First-principles data

## amorphous HfO2 with 6.7×10¹⁴ OH/cm², (dimethylamino)dimethyl(octyl)silane adsorbed, 2.39 nm² cell, gas at 10 Pa
transition-state theory on ωB97M-V//r²SCAN+rVV10 results
remark: not checked against measurements; includes a rearrangement of the surface; one patch of a glass that a learned potential made
log10 θ_mol,eq (fractional, non-reactive) at 250 °C: 0.0

## amorphous SiO2 with 4.1×10¹⁴ OH/cm², dicarbonyl(cyclopentadienyl)cobalt adsorbed on a full inhibitor layer of acetic acid (bound by AcOH + OH* → C2H3O2* + H2O; 3.4 per nm²), 1.45 nm² cell, gas at 10 Pa
transition-state theory on ωB97M-V//r²SCAN+rVV10 results
remark: not checked against measurements; one patch of a glass that a learned potential made; the slab has a lower form; with estimated vibrations
log10 θ_mol,eq (fractional, non-reactive) at 250 °C: -7.1

## clean tungsten (110) surface, MoCl5 adsorbed on a full inhibitor layer of phenylphosphonic acid (bound by PhPO3H2 → PC6H6O3* + ½ H2; 2.0 per nm²), less one molecule per cell,, 1.48 nm² cell, gas at 10 Pa
transition-state theory on r²SCAN+rVV10 results
remark: not checked against measurements; with estimated vibrations
log10 θ_mol,eq (fractional, non-reactive) at 400 °C: 0.0

## bare TiN(100) surface, trihydrido(trimethylamine)aluminium adsorbed, 1.16 nm² cell, gas at 10 Pa
transition-state theory on r²SCAN+rVV10 results
remark: not checked against measurements; its electronic state is in doubt
log10 θ_mol,eq (fractional, non-reactive) at 250 °C: 0.0

## clean copper (111) surface, (ethylcyclopentadienyl)(pyrrolyl)ruthenium adsorbed on a full inhibitor layer of aniline (bound by aniline → C6H6N* + ½ H2; 5.4 per nm²), 1.48 nm² cell, gas at 10 Pa
transition-state theory on r²SCAN+rVV10 results
remark: not checked against measurements; with estimated vibrations
log10 θ_mol,eq (fractional, non-reactive) at 250 °C: -9.9